Hf2Ti4In2C (I4/mmm), (101) surface, 14.7 Å film; HSE06; work function: 4.3 eV
Au6HfPd2, (100)-oriented film, slab thickness of about 12 Å, surface indexed in the ordered cell; HSEsol; work function: 4.7 eV
(100)-oriented AsNpTe surface (P4/nmm), t_film = 4.1 Å; LDA+SOC; work function: 4.8 eV
(100)-oriented CHf6N5 surface (C2/m), t_film = 20.3 Å; PBEsol; work function: 2.3 eV
(100)-oriented AlCu2Ni surface (I-4m2), t_film = 3.6 Å; WC; work function: 4.5 eV
(101)-oriented GaPt3 surface (I4/mcm), t_film = 6.7 Å; r2SCAN (remark: doubtful: the cells may differ in a second way, such as a distortion that only some of them made, so their differences needn't come from the stated change); work function: 5.2 eV
(110)-oriented MoTi5Zn4 surface (P4/mmm), t_film = 8.9 Å; PBEsol; work function: 4.5 eV
(100)-oriented LaMg2Pt2 surface (I4/mmm), t_film = 8.1 Å; HSE06; work function: 3.5 eV
(100)-oriented MgMnP surface (P4/nmm), t_film = 5.6 Å; LDA (remark: doubtful); work function: 4.3 eV
Zr4N5, (100) film, about 11 Å thick; HSE06; work function: 2.2 eV
AgCu5 (Cmmm), (010) surface, 21.9 Å film; LDA; work function: 4.6 eV
Y4TaN5 (I4), (110) surface, 10.5 Å film; r2SCAN; work function: 2.6 eV